- monoclinic Ca2CrVO7 in Cm: r2SCAN+U and HSE06 single-crystal elastic constant C11 147 GPa, single-crystal elastic constant C12 55.3 GPa, single-crystal elastic constant C13 68.2 GPa, single-crystal elastic constant C22 98.6 GPa, single-crystal elastic constant C23 67.3 GPa, single-crystal elastic constant C33 114 GPa
- orthorhombic BaCr2S4 in Pmmn: DFT-HSE06 ion-clamped dielectric constant 6.24, optical index n 2.50, Δn 0.363, below-gap reflectance 0.184, electronic contribution to the polarizability 24.2 Å³ per formula unit
- Sr2CuO4 in I4/mmm: DFT-r2SCAN ρ(300 K) 32.0 μΩ·cm
- monoclinic BaSrMgSi2O7 in P2_1, absolute temperature 600 K: DFT-r2SCAN lattice thermal conductivity along the a axis within a single 100 nm grain 1.0 W/(m K), intragranular κ_lat along the b axis (grain size 100 nm) 1.7 W/(m K), lattice thermal conductivity κL of an individual 100 nm crystallite along the c axis 1.8 W/(m K)
- rhombohedral K2Hf3OF12 in R-3m: DFT-r2SCAN average second-order on-site IFC of K atoms 38 N/m, average second-order on-site IFC of Hf atoms 453 N/m, average second-order on-site IFC of O atoms 298 N/m, average second-order on-site IFC of F atoms 132 N/m
- orthorhombic KAuS in Cmcm, hole carriers: HSE06 + SOC S (600 K, doping 1e+18 cm⁻³) 679 uV/K, S (600 K, doping 1e+19 cm⁻³) 482 uV/K, S (600 K, doping 1e+20 cm⁻³) 293 uV/K, S (600 K, doping 1e+21 cm⁻³) 138 uV/K
- Ba2AuAs in Fm-3m, holes: r2SCAN + SOC (remark: The undoped crystal's own electrons and holes change the coefficient by 10 μV/K or more up to 10¹⁸ per cm³ at 600 K and up to 10¹⁹ at 900 K, and the second set's often at heavier doping and lower temperature too. Those values hang on the gap, and on giving electrons and holes the same relaxation time. r2SCAN usually makes a gap too narrow. HSE06 gives these bands a gap of 0.86 eV) (PF/τ)_max (300 K) 43 ×10¹⁰ W/(m K² s), (PF/τ)_max (600 K) 100 ×10¹⁰ W/(m K² s), (PF/τ)_max (900 K) 150 ×10¹⁰ W/(m K² s)
- triclinic Cu2FeAsO6 in P1, absolute temperature 300 K: r2SCAN+U 3rd-order/2nd-order force ratio in percent for thermal displacements with classical statistics 15, percentage contribution of four-phonon processes to the scattering of heat-carrying phonons 5, coherences' conductivity κC as a percentage of total lattice thermal conductivity 7